Within PBE, Ba2TiSnO6 in Fm-3m, #225 is found to have an enthalpy of formation of -2.58 eV per atom.
Ge5Si3 in Cm (-3% biaxial strain in the (001) plane) was studied in Tersoff (force field), where its atomic volume equals 20.7 Å^3/atom.